Computed values

- RuTiSi (Pnma): WC density of states within about 0.4 eV of the Fermi energy 0.578 states/eV per atom
- Se$_2$Cl (C2/m): rev-vdW-DF2 a 12.60 Å, lattice parameter b 3.599 Å, lattice parameter c 7.602 Å, volumetric mass density 4.188 g/cm³, mean distance to the closest neighbouring atom 2.557 Å, lattice parameter β (conventional cell) 117.2 °
- GaTa$_2$Si (P6$_3$/mmc): PBEsol E$_{form}$ -0.06 eV per atom
- C$_8$H$_4$As$_2$ (P2$_1$/c): r²SCAN+D3(BJ) mean atomic volume 14.8 A^3/atom
- TiW$_3$Zr$_2$C$_6$ (P4mm), (100) plane strained biaxially by +2%, remaining dimensions unchanged: vdW-DF density of states within about 0.4 eV of the Fermi energy 0.397 states/eV per atom
- Al$_4$N$_2$PSb (Amm2): LAK density of states within about 0.2 eV of the Fermi energy 0.235 states/eV per atom
- VWSi$_3$C$_5$ (P3m1): PET-OMat-S (machine-learned potential) mean atomic volume 11.2 A^3/atom
- Ni3Sn2Sb (Cmcm): vdW-DF2 density of states within about 0.4 eV of the Fermi energy 0.488 states/eV per atom
- SnCdPb$_2$Se$_4$ (R$\bar{3}$m): BEEF-vdW hole effective mass (harmonic mean over directions) 0.290 m_0
- LiNaBi2Ti4O12 (Amm2): r2SCAN (remark: doubtful) hole effective mass (harmonic mean over directions) 1.231 m_0
- Al$_2$Y$_6$CN (P4/mmm): SevenNet-0 (machine-learned potential) K$_0$ 73 GPa
- C$_3$H$_9$ClSi (P2$_1$/m), under +3.6% shear between [001] and [010]: HSE06+BSE binding energy of the lowest Q = 0 exciton 1.544 eV, excitation energy of the lowest-lying bright excitonic state 6.093 eV, refractive index at 589 nm including excitonic effects 1.668
- Hf$_4$Mg$_2$CN (P$\bar{3}$m1): r2SCAN volumetric mass density 9.284 g/cm³, mean distance to the closest neighbouring atom 2.482 Å, a 3.256 Å, lattice parameter c 15.36 Å, mean bond length between the Hf site and its 3 nearest neighbours 2.240 Å
- Rb4KNaSb2 (P-6m2): r²SCAN+D4 (remark: doubtful) hole effective mass (harmonic mean over directions) 1.409 m_0
- CdPbSSe (R$\bar{3}$m): SCAN+rVV10 (remark: doubtful: it includes the strain energy of another functional's geometry) E$_{form}$ -0.61 eV per atom
- Al$_4$CuNi (P3m1), -3% isotropic strain within the (10$\bar{1}$0) plane: PBEsol calculated bandgap energy 0.00 eV
- VInCd$_2$As$_4$ (I$\bar{4}$), +1.5% isotropic strain within the (001) plane: PBEsol mean atomic volume 26.0 A^3/atom
- AlRbF$_4$ (P4/mbm): PBEsol static ε$_r$ 7.0
- Sn2Zn2SeTe3 (Cmmm): r2SCAN volumetric mass density 6.449 g/cm³, mean distance to the closest neighbouring atom 2.924 Å, a 8.372 Å, lattice parameter b 12.18 Å, lattice parameter c 4.193 Å, mean bond length between the Zn site and its 6 nearest neighbours 2.991 Å
- Ti$_4$GeC$_2$P (P$\bar{6}$m2): PET-MAD-S 1.6 (machine-learned potential) lowest optical-branch frequency at the BZ center (negative for an imaginary mode) 101.1 cm^-1
- Cs$_2$SiS$_3$ (C2/m), +3% [100] uniaxial strain: HSE06 a 14.36 Å, lattice parameter b 7.198 Å, lattice parameter c 10.19 Å, volumetric mass density 3.090 g/cm³, mean distance to the closest neighbouring atom 2.578 Å, shortest center-to-vertex distance in the S coordination polyhedron 2.073 Å
- C$_5$H$_8$Se$_3$ (C2/c): HSE06+D3 mean atomic volume 13.5 A^3/atom
- CuCsBr$_3$ (I4/mmm), +2.4% [001] uniaxial strain: r²SCAN0 (remark: doubtful) calculated smallest direct gap 1.304 eV
- In4P2NSb (Pmm2): PBEsol (remark: without LO-TO splitting) ω$_{max}$(Γ) 479 cm^-1